Computed values

compound, symmetry, method, remark, result
PdCoRb2O4, Amm2, r2SCAN+U shifted to the HSE06 gap, -, static refractive index n(0) 2.02; high-frequency dielectric constant ε_∞ 4.09; 589 nm refractive index 2.48; optical birefringence (λ → ∞) 0.839; refractive-index anisotropy at 589 nm 1.745; energy at which direct absorption first reaches 1 per micrometre 2.33 eV
ZrTi5C3, C2/m, r²SCAN, -, n(Zr 4d) per atom summed over filled states 3.1; centre of gravity of the occupied Zr 4d states with respect to the Fermi energy -2.19 eV; n(Ti 3d) per atom summed over filled states 2.8; centre of gravity of the occupied Ti 3d states with respect to the Fermi energy -1.75 eV; n(C 2p) per atom summed over filled states 3.4; centre of gravity of the occupied C 2p states with respect to the Fermi energy -3.25 eV
NaLiY2F8, Cmcm, r²SCAN, -, calculated min. direct gap 8.23 eV
Sn2PtPdNi2, P4mm, r²SCAN, elastically unstable, C11 180 GPa; C12 126 GPa; C13 131 GPa; C33 245 GPa; C44 -46.7 GPa; C66 55.3 GPa
Sn2PbGeBr8, P2/m, HSE, -, calculated bandgap energy 2.10 eV
PdZnKCl6, C2, HSE, -, calculated min. direct gap 1.95 eV
GaCu2BaGe, P4/nmm, r²SCAN, -, nearest-neighbour bond length d(Cu–Ge) 2.51 angstrom; nearest-neighbour bond length d(Cu–Ga) 2.55 angstrom; nearest-neighbour bond length d(Ba–Ge) 3.37 angstrom
TmBr2F, Immm, HSE, 4f levels left out, calculated min. direct gap 5.04 eV
Nb2GdK2RbO8, P-3m1, r²SCAN, -, electron effective mass m* 1.10 mₑ
GaNiIO6, P-31c, r²SCAN, -, energy above the convex hull 30 meV atom⁻¹; cohesive energy 3.83 eV per atom; volumetric mass density 6.09 g cm⁻³; formation energy with SOC -0.954 eV per atom
Bi2BaTe4, Cmcm, r2SCAN+rVV10, -, pressure derivative of the band gap 9.9 meV/GPa; calculated ∂E_g/∂(ln V) -0.40 eV; calculated dE_g^dir/d ln V 0.30 eV; bulk modulus of elasticity 40.5 GPa
Na2ZrGeSe4, P2/m, r²SCAN, -, energy spacing of the two uppermost valence bands 0.95 eV